Computed values

Crystal	Symmetry	System	Theory	Result
HgGa₂S₂Se₂	No. 1	neutral V_Hg defect, 35-atom host supercell, chemical potentials taken from the elemental phases	DFT (r2SCAN)	ΔE_f 2.3 eV
Ti3NiGe2Si2	Pm	V substituting for Ti (6-fold site), 1 in 12	hybrid DFT (HSE06)	density of electronic states g(E) within roughly 0.4 eV on either side of the Fermi level 0.405 states/eV per atom
GaAl₃P₃As	-	film, in (112̄0) orientation,, about 10 Å thick, orientation given in the ordered crystal's axes, with antimony in place of the outermost arsenic	hybrid DFT (HSE06)	ionization potential (IP) 5.9 eV
HfTiCo₂Cu₂Al₂	No. 115	neutral Ti_Cu defect, 32-atom host supercell, chemical potentials taken from the elemental phases	PET-OMat-S (machine-learned potential)	ΔE_f 0.3 eV
HfRhGe	No. 157	Ga_Ge defect (next to 3 Hf and 6 Rh), 1 out of 9	hybrid DFT (HSE06)	density of electronic states g(E) within roughly 0.4 eV on either side of the Fermi level 0.391 states/eV per atom
Ag₄Zn₃(100) surface	No. 139	4.6 Å thin film	DFT (PBEsol)	computed band gap 0.0 eV
HfZrN₂	No. 59	neutral V_Zr defect, 32-atom host supercell, chemical potentials taken from the elemental phases	DFT (PBEsol)	ΔE_f 4.3 eV
Be₂HgZnSe₄	No. 8	-	DFT (PBEsol)	V/N 21 Å^3/atom